Simulation summary

Compound & Symmetry & Case & Theory & Result \\
\hline
YSc7N8 & Pmmm & - & DFT (PBEsol) & computed gap between filled and empty levels 0.000 eV \\
B$_{2}$Co$_{2}$Pr & I4/mmm, no. 139 & (101) face, 6.6 Å thick film & DFT (PBEsol) & surface energy 2.58 J/m² \\